Simulation summary

- magnesium vanadium oxide Mg$_2$VO$_4$ (I4$_1$/amd, No. 141), (110) face: r2SCAN+U cation-site H$_2$O adsorption energy -0.95 eV, cation-site NH$_3$ adsorption energy -0.88 eV, E$_{ads}$(H$_2$O) − E$_{ads}$(NH$_3$) on a metal or metalloid ion -0.07 eV
- KMn5(SeO3)6 (C2/c), (001) surface: r2SCAN+U cation-site H$_2$O adsorption energy -0.78 eV, cation-site NH$_3$ adsorption energy -0.85 eV, E$_{ads}$(H$_2$O) − E$_{ads}$(NH$_3$) on a metal or metalloid ion 0.07 eV
- huntite-type neodymium ferroborate, (10$\bar{1}$1) face: r2SCAN+U cation-site H$_2$O adsorption energy -1.23 eV, cation-site CO adsorption energy -0.54 eV, E$_{ads}$(CO) − E$_{ads}$(H$_2$O) on a metal or metalloid ion 0.68 eV
- orthorhombic gadolinium manganite, (100) face: DFT (r2SCAN) (remark: with the H2O split) cation-site H$_2$O adsorption energy -1.64 eV, E$_{ads}$(H$_2$O) − E$_{ads}$(NH$_3$) on a metal or metalloid ion -0.52 eV
- lithium pyrophosphate (Li$_4$P$_2$O$_7$) (P$\bar{1}$, No. 2), (010) face: DFT (r2SCAN) cation-site H$_2$O adsorption energy -0.71 eV, cation-site NH$_3$ adsorption energy -0.70 eV, E$_{ads}$(H$_2$O) − E$_{ads}$(NH$_3$) on a metal or metalloid ion -0.01 eV
- thortveitite-type scandium pyrogermanate, (110) face: DFT (r2SCAN) cation-site H$_2$O adsorption energy -1.18 eV, cation-site NH$_3$ adsorption energy -1.17 eV, E$_{ads}$(H$_2$O) − E$_{ads}$(NH$_3$) on a metal or metalloid ion -0.01 eV
- KGe$_2$VO$_6$ (C2/c, No. 15), (110) face, on: cation: r2SCAN+U cation-site H$_2$O adsorption energy -0.34 eV, cation-site NH$_3$ adsorption energy -0.23 eV, E$_{ads}$(H$_2$O) − E$_{ads}$(NH$_3$) on a metal or metalloid ion -0.11 eV
- V2O3 (C2/c), (011) surface: r2SCAN+U cation-site H$_2$O adsorption energy -1.20 eV, cation-site CO adsorption energy -0.92 eV, E$_{ads}$(CO) − E$_{ads}$(H$_2$O) on a metal or metalloid ion 0.28 eV
- barium vanadium oxide Ba$_3$VO$_5$ (I4/mcm, No. 140), (112) face: r2SCAN+U (remark: with the H2O split) cation-site H$_2$O adsorption energy -2.36 eV, E$_{ads}$(CO) − E$_{ads}$(H$_2$O) on a metal or metalloid ion 1.65 eV
- scandium vanadium oxide ScV$_2$O$_6$ (P2$_1$/m, No. 11), (101) face, on: cation: r2SCAN+U (remark: with the H2O split) cation-site H$_2$O adsorption energy -1.22 eV, E$_{ads}$(CO) − E$_{ads}$(H$_2$O) on a metal or metalloid ion 0.61 eV